TiSSe, sheet by DFT (PBEsol) → unit cell dimension a 3.414 Å, geometric thickness (center to center of the outermost atoms) 2.969 Å
Hf2TaSe6 in P-3m1 by DFT (PBE) → average DOS within approximately ±0.4 eV of the Fermi level 0.263 states/eV per atom
MgIr2Si in Fm-3m, neutral Si-on-Ir antisite defect, 32 atoms per supercell by optB88-vdW → average DOS within approximately ±0.4 eV of the Fermi level 0.310 states/eV per atom
CoNiSbI in P3m1, (11-20) surface, 5.9 Å thick layer by DFT (PBEsol) → average nearest-neighbor distance 2.473 Å, distance between the top and bottom atomic planes of the slab 4.317 Å, minimum interatomic distance 2.415 Å
rutile MgF2 in P42/mnm, neutral vacancy on the Mg sublattice, 24 atoms per supercell by DFT (r2SCAN) (remark: doubtful) → total spin moment m_s of the cell 2 μB, largest on-site spin moment 0.419 μB
ordered InSe0.5S0.5 in P-3m1, two-dimensional structure, 3-layer stack by hybrid DFT (HSE06) (remark: doubtful) → EA 4.58 eV
Zn4SnSiGe2N8 in P1 by DFT (PBEsol) → mean Si–neighbor distance (4 nearest neighbors) 1.760 Å
rock-salt PbSe, (110) surface, 8.8 Å thick layer by DFT (PBE) → EA 3.56 eV [measured: PbSe (Fm-3m): electron affinity = 4.2 eV]
B2Te5 in I4/m, substitutional Ge impurity at the B site, 1 in every 8 substituted by DFT (PBE) → unit cell dimension a 8.010 Å, lattice parameter c 6.290 Å, doped-site bond distance d_avg, averaged over the 4 nearest neighbours 2.697 Å, ΔV_atom/V_atom 2.618 %
1T-Li2MnO2, (0001) surface, 15.7 Å thick layer by DFT (PBE) → EA 1.34 eV
Pb2SnS3 in P-3m1, substitutional Au impurity at the Pb site, 1 in every 8 substituted by PET-OMat-S (machine-learned potential) → substitution energy 1.65 eV
ordered PbSe0.25Te0.75 in P4/mmm by PET-OMat-S (machine-learned potential) → ΔH_f -0.44 eV/atom